DFT results

We ran ωB97X-D3(BJ) on gaseous Rh(MeCp)(CO)2⁻ (doublet, anion of: dicarbonyl(methylcyclopentadienyl)rhodium) and found that its zero point energy (ZPE) is 3.378 eV.
When gaseous AlH2(SH) (name: dihydrido(sulfanyl)aluminium) is calculated with ωB97X-D3(BJ), the zero point energy (ZPE) is 0.627 eV, the lowest vibrational frequency in the harmonic approximation is 373 cm^-1 and the maximum harmonic vibrational wavenumber is 2752 cm^-1.
We ran ωB97X-D3(BJ) on gaseous Nb(OMe)3⁺ (doublet, cation of: trimethoxoniobium) and found that its zero point energy (ZPE) is 3.440 eV.
When gaseous AlMe2(CF3) (name: dimethyl(trifluoromethyl)aluminium) is calculated with ωB97X-D3(BJ), the zero point energy (ZPE) is 2.304 eV.
We ran ωB97X-D3(BJ) on gaseous PdCl⁻ (singlet, anion of: palladium monochloride) and found that its zero point energy (ZPE) is 0.015 eV and its harmonic wave number ν̃_harm is 239 cm^-1.
We ran ωB97X-D3(BJ) on gaseous Et2S2 (name: diethyl disulfide) and found that its zero point energy (ZPE) is 3.703 eV.
When gaseous SnH2(NMe2)2⁺ (doublet, cation of: bis(dimethylamido)dihydridotin) is calculated with ωB97X-D3(BJ), the zero point energy (ZPE) is 4.820 eV.
When gaseous C6H5Cl⁺ (doublet, cation of: chlorobenzene) is calculated with ωB97X-D3(BJ), the zero point energy (ZPE) is 2.481 eV.
We ran ωB97X-D3(BJ) on gaseous Ru(OAc) (name: (acetato)ruthenium) and found that its zero point energy (ZPE) is 1.386 eV, its lowest vibrational frequency in the harmonic approximation is 47 cm^-1 and its maximum harmonic vibrational wavenumber is 3188 cm^-1.
We ran ωB97X-D3(BJ) on gaseous GeH2(C2H4)⁺ (doublet, cation of: (ethylene)dihydridogermanium) and found that its zero point energy (ZPE) is 1.863 eV.
When gaseous AlMe(OtBu) (name: (tert-butoxo)(methyl)aluminium) is calculated with ωB97X-D3(BJ), the zero point energy (ZPE) is 4.403 eV.
We ran ωB97X-D3(BJ) on gaseous VO(NH2)3 (name: triamidooxovanadium) and found that its zero point energy (ZPE) is 2.181 eV.
We ran ωB97X-D3(BJ) on gaseous BH2(AsH3)⁻ (singlet, rearranged, anion of: (arsine)dihydridoboron) and found that its zero point energy (ZPE) is 1.188 eV, its lowest vibrational frequency in the harmonic approximation is 195 cm^-1 and its maximum harmonic vibrational wavenumber is 2385 cm^-1.
When gaseous MgCpH⁻ (doublet, anion of: (cyclopentadienyl)hydridomagnesium) is calculated with ωB97X-D3(BJ) (remark: more diffuse functions might bind the anion more; the ion is at best metastable), the zero point energy (ZPE) is 2.366 eV.
When gaseous Cu(NH2) (name: amidocopper) is calculated with ωB97X-D3(BJ), the zero point energy (ZPE) is 0.658 eV.
When gaseous SiClBrI2⁺ (doublet, rearranged, cation of: bromochlorodiiodosilane) is calculated with ωB97X-D3(BJ), the zero point energy (ZPE) is 0.147 eV, the lowest vibrational frequency in the harmonic approximation is 71 cm^-1 and the maximum harmonic vibrational wavenumber is 665 cm^-1.
When gaseous SbCl2⁻ (singlet, anion of: antimony dichloride) is calculated with ωB97X-D3(BJ) (remark: a ground state's spin is unsure), the zero point energy (ZPE) is 0.045 eV.
We ran ωB97X-D3(BJ) on gaseous Se(SiMe3)F (name: fluoro(trimethylsilyl)selenium) and found that its zero point energy (ZPE) is 3.116 eV.
We ran ωB97X-D3(BJ) on gaseous Sn(OMe) (name: methoxotin) and found that its zero point energy (ZPE) is 1.117 eV, its lowest vibrational frequency in the harmonic approximation is 116 cm^-1 and its maximum harmonic vibrational wavenumber is 3091 cm^-1.
When gaseous MoO2Cl(OH) (name: chloro(hydroxo)dioxomolybdenum) is calculated with ωB97X-D3(BJ), the zero point energy (ZPE) is 0.589 eV, the lowest vibrational frequency in the harmonic approximation is 164 cm^-1 and the maximum harmonic vibrational wavenumber is 3890 cm^-1.
We ran ωB97X-D3(BJ) on gaseous AuMe3 (name: trimethylgold) and found that its zero point energy (ZPE) is 2.950 eV.
We ran ωB97X-D3(BJ) on gaseous GaCl2(OiPr)⁺ (doublet, cation of: dichloro(isopropoxo)gallium) (remark: the ion is at best metastable) and found that its zero point energy (ZPE) is 2.693 eV.
We ran ωB97X-D3(BJ) on gaseous Si(iBu)F3⁻ (doublet, anion of: trifluoro(isobutyl)silane) (remark: the ion is at best metastable) and found that its zero point energy (ZPE) is 3.530 eV.
We ran ωB97X-D3(BJ) on gaseous Si(NC4H8)⁻ (triplet, anion of: (pyrrolidino)silicon) (remark: a ground state's spin is unsure) and found that its zero point energy (ZPE) is 3.227 eV.
We ran ωB97X-D3(BJ) on gaseous WOI⁺ (triplet, cation of: iodooxotungsten) and found that its zero point energy (ZPE) is 0.099 eV.
We ran ωB97X-D3(BJ) on gaseous Hf(MeCp)(NMe2)⁻ (doublet, anion of: (dimethylamido)(methylcyclopentadienyl)hafnium) and found that its zero point energy (ZPE) is 5.193 eV.
When gaseous PbH3⁺ (singlet, cation of: lead trihydride) is calculated with ωB97X-D3(BJ), the zero point energy (ZPE) is 0.493 eV.
When gaseous AlMe2(NHMe)⁺ (doublet, cation of: dimethyl(methylamido)aluminium) is calculated with ωB97X-D3(BJ), the zero point energy (ZPE) is 3.384 eV.
We ran ωB97X-D3(BJ) on gaseous TeMe(SiH3)⁻ (doublet, in loosely held pieces, anion of: methyl(silyl)tellurium) and found that its zero point energy (ZPE) is 1.533 eV.
We ran ωB97X-D3(BJ) on gaseous SiCl(NH2)2⁺ (singlet, cation of: diamidochlorosilicon) and found that its zero point energy (ZPE) is 1.528 eV, its lowest vibrational frequency in the harmonic approximation is 227 cm^-1 and its maximum harmonic vibrational wavenumber is 3672 cm^-1.
When gaseous TiI3⁺ (singlet, cation of: titanium triiodide) is calculated with ωB97X-D3(BJ), the zero point energy (ZPE) is 0.079 eV.
When gaseous Si(nBu)Cl2⁻ (singlet, anion of: butyldichlorosilicon) is calculated with ωB97X-D3(BJ), the zero point energy (ZPE) is 3.413 eV.